crystal, theory, remark, work of separation (WoS) [J/m^2]
TaP (101) [I4₁md] deposited on As₂Te₃ (100) [C2/m], r2SCAN+rVV10, this method failed a lab check: work of separation, 1.92